Calculated properties

Compound & System & Method & Remark & Result \\
\hline
oxidative addition IrCl₃(g) + CH₃CH₂I(g) → Ir(C₂H₅)Cl₃I(g) & - & transition-state theory with Eckart tunneling on r²SCAN-D4//ωB97X-D3(BJ) & the same calculation in ωB97M-V missed its lab check on rates; part of the path wasn't followed, so the barrier may be higher; needs a change of spin, so may be far slower; another path, which needs no crossing of spins, may set the rate; overstated, as the saddle lies below the reactants; may be far slower at low pressure; strong spin-orbit coupling is left out; backside and radical paths weren't searched & log10 of the rate constant in cm³ molecule⁻¹ s⁻¹ (100 °C, singlet path, high-pressure limit) -11.3; log10 of the rate constant in cm³ molecule⁻¹ s⁻¹ (200 °C, singlet path, high-pressure limit) -12.3; log10 of the rate constant in cm³ molecule⁻¹ s⁻¹ (300 °C, singlet path, high-pressure limit) -12.9; log10 of the rate constant in cm³ molecule⁻¹ s⁻¹ (400 °C, singlet path, high-pressure limit) -13.3 \\
MoO2(acac)2 adsorbed on Mo(321) precovered with 9.0 NH per nm² & 1.67 nm² cell, acac: acetylacetonate & rev-vdW-DF2 & this method missed its lab check on clean surfaces; the layer rearranges into a higher form than its reference, and a lower one may exist; the search may have missed a lower arrangement of the layer & adsorption energy (negative if bound) -3.80 eV \\
Ge on Si's site near the interface of SiO2 on Si(001) (model 3) & 1.6 Å into the amorphous SiO2 from interface 2, at a site bonded to 4 O, Fermi level at the VBM of Si, against Ge and Si & DFT-HSE06 & one site in one model; not checked against measurements & formation energy (charge 0) 3.72 eV \\
α-Al$_{2}$O$_{3}$ & Re$_{\mathrm{Al}}$ defect, most favourable atomic arrangement for each defect charge & DFT-HSE06 & not checked against measurements & transition level above valence band (0/-1) 6.05 eV; pressure coefficient of the transition level's height above the valence band (0/-1) 10 meV/GPa; pressure coefficient of the transition level's depth below the conduction band (0/-1) 41 meV/GPa \\
6-atom nickel cluster supported on β-Si$_{3}$N$_{4}$(10-10) bearing 4.5 NH$_{2}$ and 4.5 NH per square nanometre & lowest-lying isomer found, unreacted with the support & DFT-PBEsol & the same calculation in r2SCAN+rVV10 missed its lab check; an atom lies within the surface & energy per atom relative to the bulk metal 1.88 eV; binding energy per atom against free atoms (positive if bound) 3.58 eV; energy to split into adsorbed clusters of 3 and 3 atoms 1.53 eV \\
diffusion of the pair of substitutional Cl and a vacancy on Al sites along the Σ5 (310)[001] symmetric tilt grain boundary in CsCl-type RhAl & - & DFT-PBEsol & not checked against measurements & segregation energy from the same defect in bulk RhAl (negative if bound) -2.48 eV \\
otherwise clean GaAs(111)A-2×2 & reaction C2H5* → C2H5(g) (desorption of a radical) at a surface Ga atom, with a bare neighbouring As atom, 1.66 nm² surface cell & HSE06-D3(BJ)//r²SCAN+rVV10 & not checked against measurements & desorption energy 1.26 eV \\
amorphous multicomponent oxide with In, Ga and Zn cations in a mole ratio of 3:2:1 & Ga atom (bonded to 4 O; 3.72 Å from the defect) at interstitial H (charge -1; as a hydroxyl; nearest metals Ga at 2.3 Å, Zn at 2.6 Å, In at 2.7 Å, Ga at 2.7 Å and Ga at 3.0 Å) & DFT-r2SCAN & not checked against measurements; a learned potential made the glass; it may ionize in a larger cell; metals trap two of the electrons, and in HSE06 such forms are almost never as stable as charge +1; without the cell's charged background, about 0.2 eV higher per unit of positive charge; with the core hole its sign may differ & initial-state Ga 1s binding-energy shift (relative to its element's mean in the defect-free film) 0.24 eV; initial-state Ga 1s binding-energy shift (relative to the same atom without the defect) -0.15 eV \\
Si0.5Ge0.5(100)-(2×1), with one H on each dimer atom & recoil ejection of Si from the surface, kick along the outward normal to the Si atom, which has 3 Si-Ge and 1 Si-Si bonds to the surface and lies 2.69 Å below the highest atom, 1.22 nm² cell at 0 K, one trajectory after a recoil of 11.6 eV & r²SCAN molecular dynamics & - & force pulling the Si back (at 6.16 fs) 4.86 eV/Å; force pulling the Si back (at 13.05 fs) 4.05 eV/Å; force pulling the Si back (at 19.52 fs) 2.05 eV/Å; force pulling the Si back (at 27.62 fs) 1.05 eV/Å; force pulling the Si back (at 36.2 fs) 1.47 eV/Å; force pulling the Si back (at 45.46 fs) 2.03 eV/Å \\
Σ9 (552)/(-1-12)[1-10] asymmetric tilt grain boundary in bcc Ta & - & RPBE & the same calculation in r2SCAN missed its lab check; may depend on the cell's size & grain boundary energy 1.229 J/m² \\
amorphous GaZnO_x (Ga/Zn = 2/1) & O atom (bonded to 2 Ga and 1 Zn; 2.95 Å from the defect) at an O vacancy (charge 0; the missing O was bonded to 3 Ga; nearest metals Ga at 1.6 Å, Ga at 1.7 Å, Zn at 3.4 Å, Zn at 3.4 Å and Ga at 3.5 Å) & HSE06 on r²SCAN geometries & such values missed their lab check; a learned potential made the glass; includes a lasting rearrangement of the glass & quadrupole coupling C_Q of ¹⁷O 5.65 MHz \\
4H-SiC & C$_{\mathrm{i}}$–Mg$_{\mathrm{Si}}$ center, 4H, q = -2, Si site (4 × C at 1.88–1.89 Å) + C site (4 × Si at 1.88–1.90 Å) & DFT-r2SCAN & - & Bader charge of C (one atom 2.7 Å from the defect's centre) -2.73 e; Bader charge of Si (one atom 2.9 Å from the defect's centre) 2.74 e; Bader charge of C (one atom 3.1 Å from the defect's centre) -2.74 e; Bader charge of Si (one atom 3.6 Å from the defect's centre) 2.71 e; Bader charge of C (one atom 3.6 Å from the defect's centre) -2.71 e; Bader charge of Si (one atom 3.7 Å from the defect's centre) 2.75 e \\